Calculated properties

* hcp Ru(0001)/fcc Ir(111) interface, the lowest in energy of 3 small samples, listed from the bottom up, strained by up to 0.3%, close-packed rows parallel, with about 50% of the atoms exchanged at random between the two interfacial planes: r2SCAN (remark: the mixing is imposed, and needn't be stable) shortest Ru-Ir distance (between the lower Ru and the upper Ir) 2.65 Å